DFT results

monoclinic BaSrIn2O5 in No. 8 by LDA (remark: doubtful: it includes the strain energy of another functional's geometry) → Ba2In2O5–Sr2In2O5 mixing energy (Ima2 endmembers as reference) 10.77 meV per atom